Calculated properties

The etch step (*Si)2(*SiH)Si(NH2) + HF(g) + HF(g) → (*Si)(*SiH)SiF(NH2) + *SiH + HF(g) (HF breaking the Si-Si back bond, with a second HF as the proton's relay) on Si(100)-(2×1) surface with one NH2 and one H per dimer (all NH2 on the same side of the dimer row) (simulation box with 1.18 nm² in-plane area) was studied in RPBE//r²SCAN+rVV10 (remark: not checked against measurements; a better way to the gas may need less), where its E_des of the gaseous product equals 0.17 eV. The etch step *La + *OH + HCl(g) → *La-Cl + H2O(g) (HCl turning OH into H2O) on hydroxylated hexagonal La2O3(0001), with 10.0 OH per nm² (simulation box with 1.20 nm² in-plane area) was studied in HSE06-D3(BJ)//r²SCAN+rVV10 (remark: not checked against measurements; includes a rearrangement after desorption; the surface has many forms, and lower ones may exist; the surface is metastable, as it has a lower form), where its E_des of the gaseous product equals 0.28 eV.